Simulation summary

| crystal | symmetry | functional | result |
|---|---|---|---|
| C$_{10}$H$_{16}$O$_4$S$_2$ | P$\bar{1}$ | r2SCAN+rVV10 | C$_{24}$ 1.7 GPa; C$_{25}$ -0.7 GPa; C$_{26}$ 0.8 GPa; C$_{34}$ -6.5 GPa; C$_{35}$ -6.5 GPa; C$_{36}$ 4.0 GPa |
| FeNi$_5$ | Cmmm | r2SCAN meta-GGA | C$_{11}$ 297 GPa; C$_{12}$ 174 GPa; C$_{13}$ 169 GPa; C$_{22}$ 297 GPa; C$_{23}$ 171 GPa; C$_{33}$ 297 GPa |
| K$_2$PdS$_8$O$_{26}$ | P$\bar{1}$ | r2SCAN meta-GGA | C$_{45}$ -0.5 GPa; C$_{46}$ 1.0 GPa; C$_{56}$ 0.6 GPa |
| DyZn2 | Imma | r2SCAN meta-GGA | C$_{11}$ 156 GPa; C$_{12}$ 36.3 GPa; C$_{13}$ 50.4 GPa; C$_{22}$ 125 GPa; C$_{23}$ 51.2 GPa; C$_{33}$ 111 GPa |
| Ca2IrCuAl4 | Amm2 | r2SCAN meta-GGA | C$_{44}$ 40.2 GPa; C$_{55}$ 37.2 GPa; C$_{66}$ 77.7 GPa |
| C12H10Br4 | P-1 | r2SCAN+rVV10 | C$_{24}$ 1.0 GPa; C$_{25}$ 0.2 GPa; C$_{26}$ 2.1 GPa; C$_{34}$ -0.9 GPa; C$_{35}$ -1.2 GPa; C$_{36}$ 0.3 GPa |
| CoNi5As | P4/mmm | r2SCAN meta-GGA | C$_{11}$ 256 GPa; C$_{12}$ 150 GPa; C$_{13}$ 163 GPa; C$_{33}$ 244 GPa; C$_{44}$ 106 GPa; C$_{66}$ 111 GPa |
| Y$_6$AsP$_2$S$_3$ | C2/m | r2SCAN meta-GGA | C$_{11}$ 202 GPa; C$_{12}$ 32.0 GPa; C$_{13}$ 35.0 GPa; C$_{22}$ 171 GPa; C$_{23}$ 73.9 GPa; C$_{33}$ 163 GPa |
| C$_{14}$H$_{18}$N$_2$O$_5$Zn | C2/c | r2SCAN+rVV10 | C$_{44}$ 10.3 GPa; C$_{55}$ 15.4 GPa; C$_{66}$ 14.3 GPa; C$_{15}$ 9.1 GPa; C$_{25}$ 0.7 GPa; C$_{35}$ -7.8 GPa |
| C5H13N3O5 | P21 | r2SCAN+rVV10 | C$_{44}$ 9.4 GPa; C$_{55}$ 9.6 GPa; C$_{66}$ 9.2 GPa; C$_{15}$ -1.1 GPa; C$_{25}$ -1.1 GPa; C$_{35}$ -5.4 GPa |
| FeO(O2)(SO4) | P-1 | r2SCAN+rVV10 | C$_{44}$ 6.6 GPa; C$_{55}$ 7.1 GPa; C$_{66}$ 22.7 GPa; C$_{14}$ 0.4 GPa; C$_{15}$ -2.0 GPa; C$_{16}$ 1.7 GPa |
| SrMn(SeO$_4$)$_2$ | R$\bar{3}$ | r2SCAN+U | C$_{15}$ 1.2 GPa |